Simulation summary

At the HSE06 on r2SCAN geometries level, an O atom (bonded to 1 In, 1 Ga and 1 Zn; 3.25 Å from the defect) at an O vacancy (charge +2; the missing O was bonded to 1 Ga and 3 Zn; nearest metals Ga at 2.3 Å, Zn at 2.6 Å, Zn at 3.1 Å, Zn at 3.5 Å and Ga at 3.6 Å) in amorphous InGaZnO₄ with a low mass density of 5.53 g cm⁻³ (remark: such values missed their lab check; a learned potential made the glass) shows an oxygen-17 quadrupolar coupling C_Q of 5.19 MHz.

At the r2SCAN-D4//ωB97X-D3(BJ) level, the gas-phase dissociation MoCp2Br2 → MoCpBr2 + Cp (remark: not checked against measurements) shows a dissociation energy at 0 K of 2.39 eV.

At the optB88-vdW on rev-vdW-DF2 geometries level, an ordered monolayer of the carboxylic acid C5H10O2 (R-COOH → RCOO* + ½ H2, R = butyl) on (111) face of bare copper (5.21 molecules per square nanometre, with 2 in the computational cell) (remark: not checked against measurements) shows a reaction energy per molecule relative to the uncoated surface and gas-phase molecules (negative = favorable) of -1.10 eV.

According to RPBE, Ag impurity at the coincidence interface of (111)-oriented Cu and (0001)-oriented Ti (0.66 nm² of interface per solute atom, supercell with 4:3 surface cells, rotation angle 30°, in-plane strains in Ti of -0.6% and -0.6%) (remark: the same calculation in r2SCAN missed its lab check; an idealized interface, with no sites tried inside the Ti; the conductor would break within itself first) has a Rice-Wang strengthening energy per solute atom (positive = strengthening, negative = embrittling), solute remaining on the Ti surface of -0.75 eV.

According to optB88-vdW//rev-vdW-DF2, cyclo[CH2CH2CHCHCH] adsorbed on Ru(0001) (remark: the same calculation in rev-vdW-DF2 missed its lab check) has an E_f (vs. CH₄(g), H₂(g)) of 3.62 eV.

According to RPA@PBEsol//r2SCAN+rVV10, ZrCl₄ on Si₀.₅Ge₀.₅(100)-(2×1):H, one H on every dimer atom (intact molecule, surface coverage 0.82 nm^-2) (remark: not checked against measurements; one random arrangement of the alloy) has an E_ads (negative for stable adsorption) of -0.46 eV.

At the ωB97M-V//r2SCAN+rVV10 level, the etch step *Hf + *OH + HI(g) → *Hf-I + H2O(g) (HI turning OH into H2O) on aminated monoclinic HfO₂(001) with bridging NH₂ at 3.8 per nm² and bridging OH at 3.8 per nm² (1.06 nm² supercell) (remark: not checked against measurements; the surface is metastable, as it has a lower form) shows an adsorption energy before reaction (negative if bound) of -0.31 eV.

According to r2SCAN, wurtzite Al0.67Sc0.33N with La on 4.17% of the cation sites (stress-free, one quasi-random Al30Sc16La2N48 cell) (remark: not checked against measurements) has a lattice parameter a of 3.300 angstrom and a lattice constant c of 5.058 angstrom.

According to DD-RSH-CAM, C on Al's site in InAl7N8 in Cm (an ordered alloy, on the 4b site with 4 N neighbours at a mean 1.89 Å) has a r_min(C–N), charge state q = +1 of 1.39 angstrom, a distance of the C atom from the lattice site, charge +1 of 0.60 angstrom, a r_min(C–N), charge state q = 0 of 1.45 angstrom, a distance of the C atom from the lattice site, charge 0 of 0.66 angstrom, a r_min(C–N), charge state q = -1 of 1.37 angstrom and a distance of the C atom from the lattice site, charge -1 of 1.18 angstrom.

According to r2SCAN-D4//ωB97X-D3(BJ), dissociative attachment (e + B(SiH₃) → SiH₃⁻ + B, gas phase) (remark: not checked against measurements; a structure keeps a stray imaginary mode) has a thermochemical threshold at 0 K of 1.23 eV.

At the LC-ωPBE-D3(BJ)/SMD//B3LYP-D4 with no outer waters level, the aqueous conversion of [AsO2(HO2)2(OH)]²⁻ (trigonal bipyramidal, singlet, ligand bound by 2 O, protonated at O ×2) to [AsO2(HO2)(O2)]²⁻ (tetrahedral, singlet, ligand bound by 2 O, protonated at O) (balanced by liquid water; ligand, in any protonation state: peroxide) (remark: not checked against measurements) shows a standard ΔG at 25 °C of 1.0 kJ mol⁻¹.

According to LDA, Pca2₁ Hf₀.₅Zr₀.₅O₂ with 6.25% La on cation sites, compensated by vacancies on 1.56% of O sites (film orientation (111), biaxial strain +3%, one Hf₁₅Zr₁₅La₂O₆₃ SQS, switching path: uniform, via Pbcm, oxygen through the cation planes) (remark: not checked against measurements) has a polarization reversal barrier of 152.9 meV per formula unit, an energy difference between the reversed and initial states at fixed dopant positions of -5.2 meV per formula unit and a half the switched polarization along c of 72.7 μC/cm2.

According to PBEsol, polar orthorhombic (Pca21) Hf0.5Zr0.5O2 with Ce on 6.25% of the cation sites ((001) film at +1% biaxial strain, one quasi-random Hf15Zr15Ce2O64 cell, lowest unconstrained path found for polarization reversal in 32 formula units) (remark: not checked against measurements) has a polarization reversal barrier of 31.9 meV per formula unit.

According to rev-vdW-DF2, the elementary step CCC* + * → C2* + C* on Rh(211) (remark: not checked against measurements) has a surface reaction energy ΔE, each adsorbate in its own cell of -0.97 eV.

At the harmonic transition-state theory on rev-vdW-DF2 level, Ni(C₂H₄)Cl(a) → NiCl(a) + C₂H₄(a), NiAl(110), Al/Ni termination (remark: this method missed its lab check on barriers; only an estimate, as no saddle converged) shows a log10(kf/s⁻¹) at 200 °C of 4.2, a log10(kf/s⁻¹) at 300 °C of 6.0, a log10(kf/s⁻¹) at 400 °C of 7.2 and a log10 of the backward rate constant in site⁻¹ s⁻¹ at 300 °C and unit coverages of 12.0.

According to PBE0-D4//rev-vdW-DF2, solid Hf(C5H5)2(Me)Cl (molecular crystal, P21/c, Z = 4 per primitive cell, hypothetical packing taken from the Zr analogue, ordered model of a disordered structure) (remark: the same calculation in rev-vdW-DF2 missed its lab check on differences between like compounds) has a static sublimation energy without vibrational contributions of 88.6 kJ mol⁻¹, a heat of sublimation at 298 K (approximated as static energy − 2RT) of 83.6 kJ mol⁻¹ and a DFT-D4 dispersion term in the electronic sublimation energy of 86.3 kJ mol⁻¹.

According to RPBE//rev-vdW-DF2, the carbon-depositing step CCCC* → CCC* + C* on aluminum-terminated RuAl(100) has an Ea from the adsorbed reactant of 2.01 eV.

At the ωB97M-V//ωB97X-D3(BJ) level, gaseous GaH(PH3) (name: hydrido(phosphine)gallium) shows a Ga 4p component of the MO emptied upon vertical ionization of 35 %, a H 1s component of the MO emptied upon vertical ionization of 30 %, a Ga 4s component of the MO emptied upon vertical ionization of 30 %, a portion of the vertically ionised orbital falling outside the shells occupied in the free atoms of 4 % and an rms radius of the hole orbital for vertical ionization of 1.8 angstrom.

At the ωB97M-V//ωB97X-D3(BJ) level, gaseous POCl (name: chlorooxophosphorus) shows a P 3p character of the excess-electron orbital in the relaxed anion of 68 %, an O 2p character of the excess-electron orbital in the relaxed anion of 23 %, a Cl 3p character of the excess-electron orbital in the relaxed anion of 5 %, a weight of the relaxed anion's excess-electron orbital outside the span of the occupied free-atom shells of 4 % and an excess-electron orbital RMS radius (optimised anion) of 1.7 angstrom.

At the PBEsol ΔSCF on r2SCAN geometries level, a Ti atom (bonded to 4 N at 2.02 to 2.15 Å and 2 O at 2.03 to 2.22 Å; 2.2 Å from the defect's centre; in the electrode's outer plane) at an N vacancy (in the electrode's outer plane) in a stack of TiN(001)/a-Al₂O₃/TiN(001) (+5.2 O/nm²) (remark: atoms' shifts narrowly missed their lab check; one small model of the interface; the stack has a lower, rebuilt form; includes a wider rearrangement of the stack; atoms move off their sites) shows a Ti 2p chemical shift relative to the same atom in the absence of the defect of -0.03 eV, an initial-state contribution to the Ti 2p core-level shift relative to the same atom without the defect of 0.41 eV and a core-hole screening contribution to the Ti 2p shift with respect to the same atom in the absence of the defect of -0.44 eV.

At the r2SCAN-D4//ωB97X-D3(BJ) level, the gas-phase dissociative ionization e⁻ + InMe(OtBu) → InMe⁺ + OtBu + 2 e⁻ (remark: not checked against measurements) shows a thermochemical threshold at 0 K of 9.28 eV.

According to r2SCAN+rVV10, the Ruddlesden-Popper phase Sr₂TiO₄ with 1 La-for-Sr and 1 Na-for-Sr substitutions per 4 formula units (stress-free Cm structure, most stable atomic arrangement found) (remark: not checked against measurements) has an average La bond length of 2.589 angstrom, a length of the shortest bond to any lanthanum atom of 2.363 angstrom, a La effective coordination number of 8.2, a greatest distance of any La atom from its ideal site of 0.06 angstrom, an average Na bond length of 2.667 angstrom and a length of the shortest bond to any sodium atom of 2.448 angstrom.

At the r2SCAN on r2SCAN+rVV10 geometries level, a C atom (in C6H10; bonded to 2 C, and to Si of the surface; one of 2 alike) of reacted 3-hexyne (inserted into a surface Si-Si bond) on Si(100)(2×1) with 0.5 ML OH and 0.5 ML H paired on each dimer, with OH confined to one side of the row (surface concentration Γ = 0.85 nm⁻²) (remark: other products may be lower) shows an atoms-in-molecules (AIM) charge on C in the ground state of -0.64 e, a Bader charge on C in the core-hole state, including the charge of the hole of -1.46 e, a Bader electrons gained by the adsorbate upon core-hole creation (overestimates the charge transfer) of 0.43 and a range of initial-state C 1s core-level shifts among like atoms (max − min) of 0.06 eV.

According to ωB97M-V//ωB97X-D3(BJ), gaseous Co(CO)3⁺ (cation of: tricarbonylcobalt) has a ground state multiplicity M of 3.

At the optB88-vdW//rev-vdW-DF2 level, CH₂OH_ads → HCHO_ads + H_ads on silicon-terminated NbSi₂(101̄2) (remark: not checked against measurements; the surface itself rearranges) shows a surface reaction energy ΔE, each adsorbate in its own cell of -0.73 eV.

According to transition-state theory on optB88-vdW//r2SCAN+rVV10, the reaction O-H* + Ru(EtCp)(dmpd) → O-Ru(EtCp)* + Hdmpd (Ru(EtCp)(dmpd) = (2,4-dimethylpentadienyl)(ethylcyclopentadienyl)ruthenium) at a full inhibitor layer of trimethoxy(propyl)silane (bound by Si(nPr)(OMe)3 + H* → SiC5H13O2* + CH4O; 2.8 per nm²) on amorphous SiO₂ with 4.1 OH/nm² (surface cell area 1.45 nm², p = 10 Pa) (remark: not checked against measurements; from a constrained structure, not a true saddle; one patch of a glass that a learned potential made; the final products' energy is unknown; the slab has a lower form; with estimated vibrations) has a log10(r_net / s⁻¹) per site at 150 °C, competing reactions neglected of -39.1, a log10(r_net / s⁻¹) per site at 250 °C, competing reactions neglected of -31.9 and a log10(r_net / s⁻¹) per site at 350 °C, competing reactions neglected of -27.1.

At the transition-state theory on r2SCAN+rVV10 level, the reaction HfCp(NMe2)3 → Hf(C5H5)(NMe2)2* + NMe2* (HfCp(NMe2)3 = (cyclopentadienyl)tris(dimethylamido)hafnium) at a full inhibitor layer of methanethiol (bound by MeSH → CH3S* + ½ H2; 8.1 per nm²), less one molecule per cell, on bare tungsten(110) (surface cell area 1.48 nm², p = 10 Pa) (remark: not checked against measurements; from a constrained structure, not a true saddle; the final products' energy is unknown; the reference layer relaxed to a lower form; with estimated vibrations) shows a log10(r_net / s⁻¹) per site at 150 °C, competing reactions neglected of -58.9, a log10(r_net / s⁻¹) per site at 250 °C, competing reactions neglected of -49.0 and a log10(r_net / s⁻¹) per site at 350 °C, competing reactions neglected of -42.3.

According to r2SCAN, a Zn atom (bonded to 4 O; 2.32 Å from the defect) at interstitial H (charge -1; as a hydroxyl; nearest metals Zn at 2.3 Å, In at 2.5 Å, Zn at 2.5 Å, In at 2.6 Å and Ga at 2.7 Å) in amorphous In-Ga-Zn oxide (In:Ga:Zn = 2:1:2) (remark: such values missed their lab check; a learned potential made the glass; it may ionize in a larger cell; metals trap two of the electrons, and in HSE06 such forms are almost never as stable as charge +1; includes a lasting rearrangement of the glass) has a ⁶⁷Zn quadrupolar coupling constant C_Q of 22.5 MHz and a η (EFG) of 0.78.

According to r2SCAN, CaIn in Pm-3m (r2SCAN structure) (remark: the lattice has imaginary phonons at 295 K in one or more functionals) has a G/A (ballistic) across (001) of 0.499 ×10¹⁵ S/m², a G/A (ballistic) across (110) of 0.610 ×10¹⁵ S/m² and a G/A (ballistic) across (111) of 0.671 ×10¹⁵ S/m².

At the transition-state theory on r2SCAN+rVV10 level, the reaction Si-O + NH3 → Si-NH2 + H-O of one molecule with one Si-O bond in amorphous Si2N2O (at one 1.63 Å bond picked for a low transition state, with the attacked Si bonded to 3 O and 1 N, and the leaving O to 2 Si at an angle of 120° to the bond) (remark: not checked against measurements; a learned potential made the glass; the attacked bond doesn't fully break; no tunnelling or back reaction) shows a log10 of the frequency factor in s⁻¹ at 25 °C, zero-point term included of 15.2, a log10(k/s⁻¹) at 400 °C, with the molecule already next to the bond of 4.3, a log10 of the number of reactions per bond per second at 400 °C when equilibrated with the gas at 1 bar of 2.9, a log10 of the frequency factor in s⁻¹ at 400 °C, zero-point term included of 13.9, a log10(k/s⁻¹) at 900 °C, with the molecule already next to the bond of 8.1 and a log10 of the number of reactions per bond per second at 900 °C when equilibrated with the gas at 1 bar of 3.8.

According to r2SCAN + a Boltzmann size-effect model, NiAs-type NiBi ((0001) single crystal, transport along [112̄0], fully diffuse surface scattering (p = 0)) (remark: not checked against measurements; its bulk resistivity comes from a calculation that missed its lab check) has a thin-film resistivity at 295 K and 5 nm thickness of 20.0 μΩ cm, a thin-film resistivity at 295 K and 10 nm thickness of 14.8 μΩ cm and a thin-film resistivity at 295 K and 20 nm thickness of 12.0 μΩ cm.

At the r2SCAN level, an In atom (bonded to 6 O; to 5 O without the defect; 3.02 Å from the defect) at an O vacancy (charge +2; the missing O was bonded to 2 In and 1 Zn; nearest metals In at 1.9 Å, Zn at 2.0 Å, In at 2.2 Å, In at 3.0 Å and In at 3.2 Å) in a-In-Zn-O (cation ratio In:Zn = 5:1) (remark: such values missed their lab check, which had only other elements; a learned potential made the glass; the structure isn't a minimum in HSE06; the sign means little, as η is near 1) shows a C_Q(¹¹⁵In) of -213 MHz and a η (EFG) of 0.99.